Simulation summary

Fe6GaAl5 [Cmmm] | r2SCAN | calculated energy gap 0.00 eV
Nb4Cr2Si5 [Ibam] | r2SCAN | ρ_calc 6.42 g/cm³ | E_compound − E_competing phases 21 meV/atom | cohesive energy of the solid 5.61 eV/atom | D(EF) 0.57 per eV per atom [measured: density 6.41 g/cm³ (Si5V6 type, X-ray density, X-ray diffraction)]